DFT results

Crystal  Case  Method  Remark  Result
amorphous In-Ga-Zn oxide (In:Ga:Zn = 3:1:2)  O atom (neighbours Zn at 1.98 Å (which has 4 O), Zn at 2.08 Å (4 O), In at 2.14 Å (6 O), In at 2.16 Å (6 O)), defect-free, quenched sample 6, 1 eV broadening, energy scale calibrated to ZnO's measured peak  LAK with a full core hole on r2SCAN geometries  such values missed their lab check; a learned potential made the glass  onset of the O K-edge absorption (where the cross-section reaches 0.25 Mb) 532.01 eV; centroid of the O K-edge absorption (over 528 to 548 eV) 538.17 eV; peak energy of the O K-edge absorption (1st of 3 peaks) 533.9 eV; peak energy of the O K-edge absorption (2nd of 3 peaks) 535.4 eV; peak energy of the O K-edge absorption (3rd of 3 peaks) 538.9 eV
amorphous indium gallium zinc oxide with an atomic ratio of In:Ga:Zn = 1:1:2  O atom (neighbours Ga at 1.86 Å (which has 4 O), Zn at 2.00 Å (4 O), Zn at 2.04 Å (5 O), Zn at 2.09 Å (5 O)), defect-free, quenched sample 6, 1 eV broadening, energy scale calibrated to ZnO's measured peak  LAK with a full core hole on r2SCAN geometries  such values missed their lab check; a learned potential made the glass  onset of the O K-edge absorption (where the cross-section reaches 0.25 Mb) 532.61 eV; centroid of the O K-edge absorption (over 528 to 548 eV) 538.67 eV; peak energy of the O K-edge absorption (1st of 2 peaks) 535.2 eV; peak energy of the O K-edge absorption (2nd of 2 peaks) 538.1 eV
amorphous indium gallium zinc oxide with an atomic ratio of In:Ga:Zn = 2:1:1  O atom (neighbours Ga at 1.89 Å (which has 4 O), In at 2.09 Å (5 O), In at 2.11 Å (5 O)), defect-free, quenched sample 6, 1 eV broadening, energy scale calibrated to ZnO's measured peak  LAK with a full core hole on r2SCAN geometries  such values missed their lab check; a learned potential made the glass  onset of the O K-edge absorption (where the cross-section reaches 0.25 Mb) 531.80 eV; centroid of the O K-edge absorption (over 528 to 548 eV) 538.53 eV; peak energy of the O K-edge absorption (1st of 3 peaks) 533.0 eV; peak energy of the O K-edge absorption (2nd of 3 peaks) 536.1 eV; peak energy of the O K-edge absorption (3rd of 3 peaks) 537.8 eV
a-InZnO (In:Zn = 1:1)  O atom (neighbours Zn at 1.96 Å (which has 4 O), Zn at 2.02 Å (4 O), In at 2.24 Å (5 O), In at 2.26 Å (6 O)), defect-free, quenched sample 6, 1 eV broadening, energy scale calibrated to ZnO's measured peak  LAK with a full core hole on r2SCAN geometries  such values missed their lab check; a learned potential made the glass  onset of the O K-edge absorption (where the cross-section reaches 0.25 Mb) 531.92 eV; centroid of the O K-edge absorption (over 528 to 548 eV) 538.11 eV; peak energy of the O K-edge absorption (1st of 2 peaks) 534.1 eV; peak energy of the O K-edge absorption (2nd of 2 peaks) 536.1 eV
a-InGaO (In:Ga = 1:2)  O atom (neighbours Ga at 1.82 Å (which has 4 O), Ga at 1.85 Å (4 O), In at 2.16 Å (6 O); 3.89 Å from the defect) at an O vacancy (charge +2; the missing O was bonded to 1 In and 2 Ga; nearest metals Ga at 2.1 Å, Ga at 2.2 Å, In at 2.9 Å, In at 3.3 Å and Ga at 3.4 Å), 1 eV broadening, energy scale calibrated to ZnO's measured peak  LAK with a full core hole on r2SCAN geometries  such values missed their lab check; a learned potential made the glass  onset of the O K-edge absorption (where the cross-section reaches 0.25 Mb) 532.55 eV; centroid of the O K-edge absorption (over 528 to 548 eV) 538.70 eV; peak energy of the O K-edge absorption (1st of 4 peaks) 534.3 eV; peak energy of the O K-edge absorption (2nd of 4 peaks) 536.6 eV; peak energy of the O K-edge absorption (3rd of 4 peaks) 539.1 eV; peak energy of the O K-edge absorption (4th of 4 peaks) 540.7 eV
a-GaZnO (Ga:Zn = 2:1)  O atom (neighbours Ga at 1.81 Å (which has 4 O), Zn at 1.93 Å (4 O), Zn at 2.01 Å (4 O)), defect-free, quenched sample 4, 1 eV broadening, energy scale calibrated to ZnO's measured peak  r2SCAN with half a core hole  such values missed their lab check; a learned potential made the glass  onset of the O K-edge absorption (where the cross-section reaches 0.25 Mb) 532.19 eV; centroid of the O K-edge absorption (over 528 to 548 eV) 538.88 eV; peak energy of the O K-edge absorption (1st of 2 peaks) 535.4 eV; peak energy of the O K-edge absorption (2nd of 2 peaks) 537.5 eV
a-InGaO (In:Ga = 1:1)  O atom (neighbours Ga at 1.94 Å (which has 4 O), Ga at 1.95 Å (4 O), Ga at 2.17 Å (5 O), In at 2.25 Å (5 O)), defect-free, quenched sample 8, 1 eV broadening, energy scale calibrated to ZnO's measured peak  r2SCAN with a full core hole  such values missed their lab check; a learned potential made the glass  onset of the O K-edge absorption (where the cross-section reaches 0.25 Mb) 532.96 eV; centroid of the O K-edge absorption (over 528 to 548 eV) 538.23 eV; peak energy of the O K-edge absorption (1st of 2 peaks) 534.9 eV; peak energy of the O K-edge absorption (2nd of 2 peaks) 538.2 eV
amorphous In-Zn oxide (In:Zn = 2:1)  O atom (neighbours In at 2.04 Å (which has 5 O), In at 2.12 Å (6 O), In at 2.30 Å (6 O), In at 2.42 Å (6 O)), defect-free, quenched sample 2, 1 eV broadening, energy scale calibrated to ZnO's measured peak  r2SCAN with half a core hole  such values missed their lab check; a learned potential made the glass  onset of the O K-edge absorption (where the cross-section reaches 0.25 Mb) 531.29 eV; centroid of the O K-edge absorption (over 528 to 548 eV) 538.40 eV; peak energy of the O K-edge absorption (1st of 4 peaks) 533.4 eV; peak energy of the O K-edge absorption (2nd of 4 peaks) 536.5 eV; peak energy of the O K-edge absorption (3rd of 4 peaks) 538.8 eV; peak energy of the O K-edge absorption (4th of 4 peaks) 546.6 eV
a-InZnO (In:Zn = 5:1)  O atom (neighbours In at 2.05 Å (which has 5 O), In at 2.14 Å (6 O), In at 2.20 Å (6 O)), defect-free, quenched sample 5, 1 eV broadening, energy scale calibrated to ZnO's measured peak  LAK with a full core hole on r2SCAN geometries  such values missed their lab check; a learned potential made the glass  onset of the O K-edge absorption (where the cross-section reaches 0.25 Mb) 531.14 eV; centroid of the O K-edge absorption (over 528 to 548 eV) 538.22 eV; peak energy of the O K-edge absorption (1st of 3 peaks) 533.1 eV; peak energy of the O K-edge absorption (2nd of 3 peaks) 536.4 eV; peak energy of the O K-edge absorption (3rd of 3 peaks) 540.1 eV
a-InZnO (In:Zn = 1:5)  O atom (neighbours Zn at 1.91 Å (which has 2 O), Zn at 2.00 Å (4 O), Zn at 2.09 Å (4 O), In at 2.24 Å (6 O); 2.84 Å from the defect) at an O vacancy (charge 0; the missing O was bonded to 1 In and 3 Zn; nearest metals Zn at 1.3 Å, Zn at 1.5 Å, Zn at 2.1 Å, In at 2.6 Å and In at 3.4 Å), 1 eV broadening, energy scale calibrated to ZnO's measured peak  LAK with a full core hole on r2SCAN geometries  such values missed their lab check; a learned potential made the glass; includes a lasting rearrangement of the glass  onset of the O K-edge absorption (where the cross-section reaches 0.25 Mb) 531.67 eV; centroid of the O K-edge absorption (over 528 to 548 eV) 538.49 eV; peak energy of the O K-edge absorption (1st of 4 peaks) 533.8 eV; peak energy of the O K-edge absorption (2nd of 4 peaks) 536.1 eV; peak energy of the O K-edge absorption (3rd of 4 peaks) 540.8 eV; peak energy of the O K-edge absorption (4th of 4 peaks) 547.0 eV
amorphous indium gallium zinc oxide with an atomic ratio of In:Ga:Zn = 1:3:6  O atom (neighbours Zn at 1.89 Å (which has 4 O), Zn at 1.90 Å (4 O), Zn at 2.05 Å (4 O), Zn at 2.05 Å (4 O)), defect-free, quenched sample 7, 1 eV broadening, energy scale calibrated to ZnO's measured peak  r2SCAN with a full core hole  such values missed their lab check; a learned potential made the glass  onset of the O K-edge absorption (where the cross-section reaches 0.25 Mb) 532.07 eV; centroid of the O K-edge absorption (over 528 to 548 eV) 538.98 eV; peak energy of the O K-edge absorption (1st of 3 peaks) 534.0 eV; peak energy of the O K-edge absorption (2nd of 3 peaks) 536.7 eV; peak energy of the O K-edge absorption (3rd of 3 peaks) 543.6 eV
amorphous indium gallium zinc oxide with an atomic ratio of In:Ga:Zn = 1:4:1  O atom (neighbours Ga at 1.82 Å (which has 5 O), Zn at 1.92 Å (4 O), Zn at 2.03 Å (5 O)), defect-free, quenched sample 5, 1 eV broadening, energy scale calibrated to ZnO's measured peak  r2SCAN with a full core hole  such values missed their lab check; a learned potential made the glass  onset of the O K-edge absorption (where the cross-section reaches 0.25 Mb) 532.20 eV; centroid of the O K-edge absorption (over 528 to 548 eV) 538.53 eV; peak energy of the O K-edge absorption (1st of 2 peaks) 536.0 eV; peak energy of the O K-edge absorption (2nd of 2 peaks) 539.4 eV
a-GaZnO (Ga:Zn = 5:1)  O atom (neighbours Ga at 1.87 Å (which has 5 O), Ga at 1.93 Å (5 O), Ga at 1.95 Å (5 O)), defect-free, quenched sample 3, 1 eV broadening, energy scale calibrated to ZnO's measured peak  r2SCAN with a full core hole  such values missed their lab check; a learned potential made the glass  onset of the O K-edge absorption (where the cross-section reaches 0.25 Mb) 532.63 eV; centroid of the O K-edge absorption (over 528 to 548 eV) 539.02 eV; peak energy of the O K-edge absorption (1st of 2 peaks) 534.2 eV; peak energy of the O K-edge absorption (2nd of 2 peaks) 539.6 eV
a-InGaO (In:Ga = 3:1)  random O atom, defect-free  r2SCAN with a full core hole  such values missed their lab check; a learned potential made the glass  onset of the O K-edge absorption (where the cross-section reaches 0.25 Mb, with 1 eV broadening, calibrated to ZnO's measured peak, mean over 64 sites) 531.89 eV; onset of the O K-edge absorption (where the cross-section reaches 0.25 Mb, with 1 eV broadening, calibrated to ZnO's measured peak, lowest of 64 sites) 530.90 eV; onset of the O K-edge absorption (where the cross-section reaches 0.25 Mb, with 1 eV broadening, calibrated to ZnO's measured peak, highest of 64 sites) 532.96 eV; scatter (1σ) of the onset of the O K-edge absorption (over 64 sites) 0.43 eV; onset of the O K-edge absorption (where the cross-section reaches 0.25 Mb, with 1 eV broadening, calibrated to ZnO's measured peak, mean over the 12 sites where it's bonded to 2 In and 1 Ga) 531.80 eV; onset of the O K-edge absorption (where the cross-section reaches 0.25 Mb, with 1 eV broadening, calibrated to ZnO's measured peak, mean over the 6 sites where it's bonded to 2 In and 2 Ga) 532.34 eV
amorphous indium gallium zinc oxide with an atomic ratio of In:Ga:Zn = 1:1:4  O atom (neighbours Ga at 1.81 Å (which has 4 O), Zn at 1.86 Å (4 O), Zn at 1.93 Å (4 O)), defect-free, quenched sample 6, 1 eV broadening, energy scale calibrated to ZnO's measured peak  r2SCAN with a full core hole  such values missed their lab check; a learned potential made the glass  onset of the O K-edge absorption (where the cross-section reaches 0.25 Mb) 532.38 eV; centroid of the O K-edge absorption (over 528 to 548 eV) 538.79 eV; peak energy of the O K-edge absorption (1st of 4 peaks) 535.0 eV; peak energy of the O K-edge absorption (2nd of 4 peaks) 536.7 eV; peak energy of the O K-edge absorption (3rd of 4 peaks) 540.9 eV; peak energy of the O K-edge absorption (4th of 4 peaks) 542.7 eV
amorphous InGaZnO4 quenched at 270 K/ps  O atom (neighbours Ga at 1.96 Å (which has 5 O), Zn at 2.09 Å (6 O), In at 2.19 Å (6 O), In at 2.23 Å (6 O)), defect-free, quenched sample 7, 1 eV broadening, energy scale calibrated to ZnO's measured peak  LAK with a full core hole on r2SCAN geometries  such values missed their lab check; a learned potential made the glass  onset of the O K-edge absorption (where the cross-section reaches 0.25 Mb) 531.84 eV; centroid of the O K-edge absorption (over 528 to 548 eV) 538.42 eV; peak energy of the O K-edge absorption (1st of 4 peaks) 533.8 eV; peak energy of the O K-edge absorption (2nd of 4 peaks) 537.6 eV; peak energy of the O K-edge absorption (3rd of 4 peaks) 540.4 eV; peak energy of the O K-edge absorption (4th of 4 peaks) 547.0 eV